Computed values

GeSi2C3 [P63mc], -1.6% biaxial strain in the (11-20) plane
functional: GFN1-xTB (tight binding)
calculated E_gap: 2.39 eV

Ta2NbP3 [P-6]
functional: r²SCAN
calculated E_gap: 0.00 eV

hexagonal Zr3Si3P8 [#174]
functional: BLYP
calculated E_gap: 0.00 eV

trigonal Rh3Co7 [#156], under biaxial strain of -2% in the (0001) plane
functional: DFT-LDA
calculated E_gap: 0.00 eV